{"compound": "SnHfO₃", "space_group": "R3m, #160", "method": "MACE-MPA-0 (machine-learned potential)", "remark": "without LO-TO splitting", "highest phonon wavenumber at q = 0 (without LO–TO splitting) [1/cm]": 540}
{"compound": "Ti₄C₅", "space_group": "I4/m, #87", "system": "in the Ti₄O₅ lattice", "method": "r²SCAN", "remark": "without LO-TO splitting", "highest phonon wavenumber at q = 0 (without LO–TO splitting) [1/cm]": 710}
{"compound": "ScInZnSe₃", "space_group": "Cmcm, #63", "system": "(010) plane strained biaxially by +2%, remaining dimensions unchanged", "method": "r²SCAN", "remark": "without LO-TO splitting", "highest phonon wavenumber at q = 0 (without LO–TO splitting) [1/cm]": 255}
{"compound": "Ta2AgPdAl2", "space_group": "C2/m", "method": "PBEsol", "remark": "without LO-TO splitting", "highest phonon wavenumber at q = 0 (without LO–TO splitting) [1/cm]": 482}